crystal	system	theory	remark	substitution energy of In for Ti (In referenced to gas-phase InH3 minus 3/2 H2, Ti to solid Ti) [eV]
substitutional In on the Ti site 4.2 Å below the Si-terminated C49-TiSi2(021) surface	cell axes ordered a < c < b	BEEF-vdW on rescaled rev-vdW-DF2 geometries	the same calculation in rev-vdW-DF2 missed its lab check on pure metals; the real surface would probably be partly covered by its own adatoms	3.34